First-principles data

amorphous ternary oxide containing indium and zinc in a mole ratio of 1 to 1, In atom (bonded to 5 O; 2.56 Å from the defect) at an O vacancy holding one H (charge -1; as H on metal; the missing O was bonded to 1 In and 3 Zn; nearest metals Zn at 2.2 Å, Zn at 2.2 Å, Zn at 2.2 Å, In at 2.3 Å and Zn at 2.7 Å) by r²SCAN (remark: such values missed their lab check, which had only other elements; a learned potential made the glass; it may ionize in a larger cell; metals trap two of the electrons, and in HSE06 such forms are almost never as stable as charge +1) => ¹¹⁵In NMR quadrupolar coupling parameter C_Q 263 MHz, electric field gradient asymmetry parameter 0.06
amorphous mixed oxide of indium, gallium and zinc in the atomic proportions 3:1:1, In atom (bonded to 5 O; 3.86 Å from the defect) at an O vacancy holding two H (charge 0; as two H on metals; the missing O was bonded to 2 In and 1 Ga; nearest metals In at 1.8 Å, Ga at 2.0 Å, In at 2.9 Å, Zn at 3.1 Å and In at 3.3 Å) by LAK on r2SCAN geometries (remark: such values missed their lab check, which had only other elements; a learned potential made the glass; includes a lasting rearrangement of the glass) => ¹¹⁵In NMR quadrupolar coupling parameter C_Q 311 MHz
amorphous InGaZnO4 (cooled at 3 K/ps), In atom (bonded to 6 O; 3.75 Å from the defect) at an O vacancy with one H 2.2 Å away (charge -1; as H on metal; the missing O was bonded to 2 Ga and 1 Zn; the metals nearest to the vacant site are Ga at 1.6 Å, Ga at 1.6 Å, Zn at 2.1 Å, Ga at 3.2 Å and Zn at 3.4 Å) by r²SCAN (remark: such values missed their lab check, which had only other elements; a learned potential made the glass; metals trap two of the electrons, and in HSE06 such forms are almost never as stable as charge +1) => ¹¹⁵In NMR quadrupolar coupling parameter C_Q 224 MHz, electric field gradient asymmetry parameter 0.34
amorphous mixed oxide of indium, gallium and zinc in the atomic proportions 5:1:6, In atom (bonded to 6 O at 2.07 to 2.34 Å), defect-free, quenched sample 7 by r²SCAN (remark: such values missed their lab check, which had only other elements; a learned potential made the glass) => ¹¹⁵In NMR quadrupolar coupling parameter C_Q 187 MHz, electric field gradient asymmetry parameter 0.23
amorphous ternary oxide containing indium and gallium in a mole ratio of 3 to 1, In atom (bonded to 6 O; 3.64 Å from the defect) at an O vacancy (charge +2; the missing O was bonded to 3 In and 1 Ga; nearest metals In at 2.1 Å, In at 2.2 Å, In at 2.6 Å, Ga at 2.6 Å and In at 3.6 Å) by r²SCAN (remark: such values missed their lab check, which had only other elements; a learned potential made the glass) => ¹¹⁵In NMR quadrupolar coupling parameter C_Q 136 MHz, electric field gradient asymmetry parameter 0.59
amorphous In-Ga-Zn oxide (In:Ga:Zn = 2:3:1), In atom (bonded to 5 O; to 6 O without the defect; 3.95 Å from the defect) at an O vacancy holding two H (charge +2; as one H on metal and a hydroxyl; the missing O was bonded to 1 In and 2 Ga; nearest metals Ga at 1.8 Å, In at 2.2 Å, Ga at 2.5 Å, Ga at 3.4 Å and Ga at 3.8 Å) by LAK on r2SCAN geometries (remark: such values missed their lab check, which had only other elements; a learned potential made the glass) => ¹¹⁵In NMR quadrupolar coupling parameter C_Q -120 MHz
amorphous ternary oxide containing indium and gallium in a mole ratio of 2 to 1, In atom (bonded to 5 O and 1 H; to 6 O without the defect; 2.12 Å from the defect) at an O vacancy holding one H (charge +1; as H on metal; the missing O was bonded to 4 In; nearest metals In at 2.0 Å, In at 2.2 Å, In at 2.3 Å, In at 2.6 Å and In at 3.6 Å) by r²SCAN (remark: such values missed their lab check, which had only other elements; a learned potential made the glass; the sign means little, as η is near 1) => ¹¹⁵In NMR quadrupolar coupling parameter C_Q -208 MHz, electric field gradient asymmetry parameter 0.93
amorphous In-Ga-Zn oxide (In:Ga:Zn = 2:1:1), In atom (with a share of the trapped electrons; neighbours O at 2.15, 2.22, 2.30, 2.41 and 2.50 Å; nearest metal Ga at 2.80 Å; 1.76 Å from the defect) at an O vacancy holding one H (charge -1; as H on metal; the missing O was bonded to 1 In, 1 Ga and 1 Zn; nearest metals Ga at 1.5 Å, In at 1.8 Å, Zn at 2.1 Å, In at 3.6 Å and In at 3.6 Å) by r²SCAN (remark: such values missed their lab check, which had only other elements; a learned potential made the glass; it may ionize in a larger cell; metals trap two of the electrons, and in HSE06 such forms are almost never as stable as charge +1) => ¹¹⁵In NMR quadrupolar coupling parameter C_Q 204 MHz, electric field gradient asymmetry parameter 0.31
amorphous mixed oxide of indium, gallium and zinc in the atomic proportions 3:2:1, In atom (bonded to 5 O at 2.06 to 2.32 Å) (the higher in coupling of 2 such), defect-free, quenched sample 7 by r²SCAN (remark: such values missed their lab check, which had only other elements; a learned potential made the glass) => ¹¹⁵In NMR quadrupolar coupling parameter C_Q 454 MHz, electric field gradient asymmetry parameter 0.38
amorphous In-Ga-Zn oxide (In:Ga:Zn = 2:1:2), In atom (bonded to 5 O; 4.00 Å from the defect) at an O vacancy holding one H (charge +1; as H on metal; the missing O was bonded to 1 In, 1 Ga and 1 Zn; nearest metals Ga at 1.7 Å, In at 2.3 Å, Zn at 2.4 Å, In at 3.3 Å and Zn at 3.3 Å) by HSE06 on r2SCAN geometries (remark: such values missed their lab check, which had only other elements; a learned potential made the glass) => ¹¹⁵In NMR quadrupolar coupling parameter C_Q 189 MHz
amorphous ternary oxide containing indium and zinc in a mole ratio of 1 to 5, In atom (bonded to 5 O; 2.98 Å from the defect) at an O vacancy (charge 0; the missing O was bonded to 4 Zn; nearest metals Zn at 1.6 Å, Zn at 1.7 Å, Zn at 1.8 Å, Zn at 2.5 Å and In at 3.0 Å) by r²SCAN (remark: such values missed their lab check, which had only other elements; a learned potential made the glass; it may ionize in a larger cell) => ¹¹⁵In NMR quadrupolar coupling parameter C_Q -259 MHz, electric field gradient asymmetry parameter 0.35
amorphous ternary oxide containing indium and zinc in a mole ratio of 2 to 1, In atom (bonded to 5 O at 2.09 to 2.24 Å), defect-free, quenched sample 6 by HSE06 on r2SCAN geometries (remark: such values missed their lab check, which had only other elements; a learned potential made the glass) => ¹¹⁵In NMR quadrupolar coupling parameter C_Q 169 MHz